Ca3CoC4 [C2/m, #12], biaxially strained by +1% in the (100) plane by r²SCAN → distance from Co to its farthest first-shell neighbor 1.801 Å, strain along the (100) plane normal -0.995 %
CoSnCl5F [P1, #1], P = 0.5 GPa by HSE → distance from Co to its farthest first-shell neighbor 2.496 Å, volumetric change -1.644 %